Computed values

Calculations on V_Si near the Si4O5N2/Si(001) interface (site coordinated to 4 Si in the Si layer, 5.0 Å from interface 2, Fermi level at the top of the Si valence band, with respect to elemental Si) with HISS (remark: one site in one model; not checked against measurements) yield a formation energy (charge +2) of 3.21 eV and a formation energy (charge +1) of 3.16 eV. Calculations on surface decomposition of WBr5* to WBr4* + Br* on the Si termination of tetragonal-phase WSi2(112) with harmonic transition-state theory on optB88-vdW//rev-vdW-DF2 (remark: the same calculation in rev-vdW-DF2 missed its lab check on barriers; the surface itself rearranges; the barrier may be too low, as DFT didn't follow the whole path) yield a log10 of the backward rate constant in s⁻¹ (300 °C, per site at unit coverages) of 5.5. Calculations on a Zn atom (bonded to 4 O; 2.75 Å from the defect) at an O vacancy holding one H (charge -1; as H on metal; the missing O was bonded to 1 Ga and 2 Zn; nearest metals Zn at 2.0 Å, Zn at 2.0 Å, Ga at 2.1 Å, In at 2.6 Å and Ga at 3.3 Å) in amorphous In-Ga-Zn-O (In:Ga:Zn = 5:1:3) with LAK on r²SCAN geometries (remark: such values missed their lab check; a learned potential made the glass; metals trap two of the electrons, and in HSE06 such forms are almost never as stable as charge +1) yield a quadrupole coupling C_Q of ⁶⁷Zn of 39.4 MHz. Calculations on Hf0.5Zr0.5O2 in the polar orthorhombic Pca2_1 phase (biaxially strained (0%) (001) film, one Hf16Zr16O64 special quasi-random supercell, monodomain state, direction 1 the long axis and direction 3 the polar axis, with P measured from fluorite) with LDA (remark: not checked against measurements) yield an elastic constant C44 of 92 GPa, an elastic constant C55 of 98 GPa and an elastic constant C66 of 138 GPa. Calculations on antisite N on the Ga sublattice (NGa) in wurtzite GaN (charge +2, Cs symmetry, local vibrational mode: the 4th highest of 7, mostly of atoms other than the defect's N, in a phonon gap) with r2SCAN (remark: its lab check passed, but had no case like this) yield a harmonic wavenumber of 484 cm-1 and a harmonic wavenumber (¹⁵N in place of ¹⁴N at the defect's N) of 484 cm-1. With HSE06 on r²SCAN geometries, we obtain for the (111) intrinsic stacking fault in BeSe (F-43m, no. 216) a step in an electron's potential energy across the fault (going towards the cation face) of -0.010 eV. Calculations on P21/c ZrO2 with 6.25% of the cations replaced by Ce (epitaxial constraint: polar phase (111), biaxial strain +3%, orientation of lowest energy for this phase, 1 SQS, Zr30Ce2O64) with r²SCAN+rVV10 yield a volume per cation site of 34.87 Å³ and a mean in-plane stress (positive if tensile) of 1.1 GPa. Calculations on an adlayer of CH3CH(CH3)O on Si/Ti-terminated C54-TiSi2(131) (axes a < b < c) (1.11 nm² cell) with optB88-vdW//rev-vdW-DF2 (remark: not checked against measurements; a forced packing, past saturation) yield a mean formation energy per adsorbate (6.3 per nm², against CH4(g), H2O(g) and H2(g)) of 1.18 eV. With PBEsol, we obtain for interstitial F in a stack of amorphous SiO2 between Ru(0001) electrodes with 1.1 more O per nm² (1.7 Å from the electrode's outer plane at interface 1, 10.5×10¹³ per cm²) (remark: one site in one model; not checked against measurements) a formation energy at the electrode's Fermi level (against F2 molecules) of -3.18 eV. Calculations on the loss of H from cyclo[CH2CH2CHCHCH](a) to yield CpH(a) + H(a) on CoSi2 (Si-terminated (111) surface) with harmonic transition-state theory on RPBE//rev-vdW-DF2 yield a log10 of the forward rate constant in s⁻¹ (200 °C) of 8.4, a log10 of the forward rate constant in s⁻¹ (300 °C) of 9.4, a log10 of the forward rate constant in s⁻¹ (400 °C) of 10.1 and a log10 of the backward rate constant in s⁻¹ (300 °C, per site at unit coverages) of 11.3. With rev-vdW-DF2, we obtain for SiI2N(C(CH3)(NCH(CH3)2))(CH(CH3)2)(ads) on CoSi(100) with Co/Si surface termination (remark: this method missed its lab check; some starts fell apart, so it may be short-lived) a formation energy (against CH4(g), NH3(g), SiH4(g), HI(g) and H2(g)) of 2.10 eV. Calculations on the reaction ScBr* → Sc* + Br* on Al/Sc-terminated Al3Sc(111) precovered with 12.1 N per nm² (1.16 nm² cell) with harmonic transition-state theory on r²SCAN+rVV10//rev-vdW-DF2 (remark: the same calculation in rev-vdW-DF2 missed its lab check on clean surfaces' barriers; the surface itself rearranges; the layer rearranges into a higher form than its reference, and a lower one may exist; the layer rearranges into a lower form than its reference; an adsorbed state may be short-lived; the layer has a lower arrangement that the search missed; the barrier may be too high, as the path starts above the reactants' lowest state; the saddle has no imaginary mode on a rigid slab; may include a further rebuilding of the surface) yield a log10 of the backward rate constant in s⁻¹ (300 °C, per site at unit coverages) of 7.3. Calculations on N substituting for O (NO) in InGaZnO4 (P2/m, no. 10) (Ga and Zn ordered in rows, charge +1, spin 1, on the O site with 2 Ga and 2 Zn at a mean 1.99 Å, about Cs symmetry, nucleus: Ga with 4 O at 1.84 to 1.88 Å, 2.67 Å from the atom with the most spin) with DD-PBE0 on HSE06 geometries (remark: this charge is never the stable one) yield a quadrupole coupling eQVzz/h of ⁶⁹Ga of -8.17 MHz and a net spin on the atom (in its Voronoi cell) of -0.001 electrons. With r²SCAN ΔSCF on r²SCAN+rVV10 geometries, we obtain for a surface Zn atom (bonded to 2 O, and to 2 Cl of the adsorbate; 1.4 Å above the adsorbate-free surface's top heavy atom) beside the adsorbed product of the step HfCl3* → HfCl2* + Cl* (earlier: HfCl4 dissociates at its bond to Cl) on adsorbate-free wurtzite-type ZnO(10-10) (0.75 nm⁻² coverage) (remark: its lab check passed, but had no case like this; the product may have lower forms) a core-level Zn 2p3/2 binding-energy shift (relative to the substrate's own line) of 1.41 eV, an initial-state part of the Zn 2p3/2 shift (relative to the substrate's own line) of 1.25 eV and a final-state (screening) part of the Zn 2p3/2 shift (relative to the substrate's own line) of 0.16 eV. Calculations on the gas-phase dissociative electron attachment e⁻ + MgH(tBu) → MgH + tBu⁻ with r²SCAN-D4//ωB97X-D3(BJ) (remark: not checked against measurements) yield a thermochemical threshold energy at 0 K of 1.91 eV. Calculations on an O atom (bonded to 2 In and 2 Zn; 2.87 Å from the defect) at an O vacancy holding one H (charge +1; as H on metal; the missing O was bonded to 1 In and 2 Zn; nearest metals Zn at 1.9 Å, In at 2.0 Å, Zn at 2.0 Å, In at 3.2 Å and Zn at 3.3 Å) in non-crystalline In-Zn oxide of metal composition In:Zn = 1:2 with r2SCAN (remark: such values missed their lab check; a learned potential made the glass; the sign means little, as η is near 1) yield a quadrupole coupling C_Q of ¹⁷O of -3.34 MHz and a field-gradient asymmetry η of 0.94. With rev-vdW-DF2//r²SCAN+rVV10, we obtain for the reaction [C4H10O3P]* + Mo(PhEt)2 → [C4H10O3P]Mo(PhEt)* + PhEt (Mo(PhEt)2 = bis(ethylbenzene)molybdenum) at a full inhibitor layer of butylphosphonic acid (bound by BuPO3H2 → PC4H10O3* + ½ H2; 5.9 per nm²) on bare (110) face of molybdenum (1.54 nm² supercell) (remark: not checked against measurements; a structure isn't fully relaxed; from a constrained structure, not a true saddle) a transition-state energy (relative to the separated reactants) of 7.24 eV and an activation barrier (from the adsorbed state) of 7.67 eV. With ωB97X-D3(BJ), we obtain for gaseous CoCl2(AsH3) (name: (arsine)dichlorocobalt) a zero-point energy of 0.739 eV, a lowest harmonic wavenumber of 48 cm-1 and a highest harmonic wavenumber of 2355 cm-1. Calculations on a C interstitial defect (C_{i}) in monoclinic ZrO2 (P21/c, no. 14) (charge +4, C1 symmetry, local vibrational mode: the 4th highest of 4) with r2SCAN (remark: its lab check passed, but had no case like this; the structure may be metastable in r2SCAN; may lie within the host's longitudinal optical band) yield an isotope shift of the harmonic wavenumber (¹³C in place of ¹²C at the defect's C) of -22.6 cm-1. Calculations on hydrogen interstitial defect in a-In-W-O, In/W = 14/1 (156-atom model no. 1, E_F = E_CBM, chemical potential from ½H2) with HSE06 (relaxed in HSE06) (remark: a learned potential made the glass; not checked against measurements) yield a formation energy at the most stable site (charge +1) of -1.51 eV and a formation energy at the most stable site (charge -1, counting only the hydride at -1) of 1.12 eV. Calculations on a surface Cu atom (bonded to 9 Cu, and to Br of the adsorbate; level with the adsorbate-free surface's top heavy atom; one of 4 alike) beside reacted BBr3 (split into BBr2 (on Cu) and Br (on Cu)) on bare Cu(111) (coverage 1.14 per nm²) with PBEsol ΔSCF on r²SCAN+rVV10 geometries (remark: its lab check passed, but had no case like this; other products may be lower) yield a core-level Cu 2p3/2 binding energy (from the Fermi level, calibrated to one measured line) of 932.61 eV and a core-level Cu 2p3/2 binding-energy shift (relative to the substrate's own line) of -0.21 eV. With r2SCAN, we obtain for a V_O–H complex near the a-Al2O3/bixbyite In2O3(001) interface (7.3 Å inside the bixbyite In2O3 layer, measured from interface 1) (remark: one site in one model; shallow levels aren't counted; the passivant doesn't stay bonded at the defect; its depth differs with its charge) a stable charge with the Fermi level at the VBM of bixbyite In2O3 of 3 e and a stable charge with the Fermi level at the CBM of bixbyite In2O3 of 1 e. Calculations on the electron-induced dipolar dissociation of gaseous CrO2F into F⁻ and CrO2⁺ with ωB97M-V//ωB97X-D3(BJ) (remark: not checked against measurements; the double hybrid and the other functionals disagree) yield a thermochemical threshold energy at 0 K of 11.31 eV. With RPBE on rescaled r²SCAN geometries, we obtain for a free-standing 0.62 nm thick (111) film of NiSi2 (Fm-3m) (6 atomic layers, both faces Si-terminated and cut 0.78 Å above the next Ni layer, with 8 O atoms/nm² adsorbed in an ordered layer on the top face, 300 K, current along [10-1]) (remark: not checked against measurements) a ballistic conductance per width (Fermi level shifted by -0.2 eV) of 2.98 G₀/nm, a ballistic conductance per width (Fermi level shifted by -0.1 eV) of 3.08 G₀/nm, a ballistic conductance per width (Fermi level shifted by +0.1 eV) of 4.69 G₀/nm and a ballistic conductance per width (Fermi level shifted by +0.2 eV) of 6.71 G₀/nm.